DFT results

r2SCAN run on cadmium metagermanate perovskite(012) surface finished: surface energy γ = 0.91 J/m^2
PBEsol run on calcite-type scandium borate(10-14) surface finished: surface energy γ = 0.85 J/m^2
r2SCAN run on monoclinic intermetallic PtIn(100) surface [C2/m, monoclinic] finished: surface energy γ = 1.02 J/m^2
r2SCAN run on orthorhombic RaSrTa₂O₇ (radium strontium tantalum oxide) [Immm, orthorhombic], (001)-oriented surface finished: surface energy γ = 0.68 J/m^2
r2SCAN run on FeCoSi [Pnma], (100) surface finished: surface energy γ = 1.73 J/m^2
r2SCAN run on trigonal Be₄ScTe₆ (beryllium scandium telluride) [P-3m1, trigonal], (0001)-oriented surface finished: surface energy γ = 0.25 J/m^2
r2SCAN run on LuAgI4 [P2/c], (100) surface finished: surface energy γ = 0.02 J/m^2
r2SCAN run on orthorhombic IrPt₃Si₂ (iridium platinum silicide) [Pmmm, orthorhombic], (103)-oriented surface finished: surface energy γ = 1.92 J/m^2
r2SCAN run on orthorhombic Ge1 Hf2 Si1 Zn2(103) surface [Pmn2₁, orthorhombic] finished: surface energy γ = 1.38 J/m^2
r2SCAN run on cubic intermetallic YVRu₂(100) surface [Fm-3m, cubic] finished: surface energy γ = 1.70 J/m^2
r2SCAN run on Ca2Ge7O16 [P-4b2], (111) surface finished: surface energy γ = 1.28 J/m^2
r2SCAN run on LiPbB5O10 [P21/c], (010) surface finished: surface energy γ = 0.64 J/m^2
r²SCAN+rVV10 run on orthorhombic Co1 Fe1 Sb1 Si1 Ta2(021) surface [Pmn2₁, orthorhombic], spin-paired calculation (remark: may be polar) finished: surface energy γ = 2.65 J/m^2
r2SCAN run on C11b niobium disilicide(105) surface [I4/mmm, tetragonal] finished: surface energy γ = 1.85 J/m^2
r²SCAN+rVV10 run on hexagonal intermetallic Co₄Zn₃Ga₇(11-20) surface [P6₃/mmc, hexagonal] finished: surface energy γ = 1.37 J/m^2
r2SCAN run on tetragonal ditantalum silicide(211) surface [I4/mcm, tetragonal] finished: surface energy γ = 2.72 J/m^2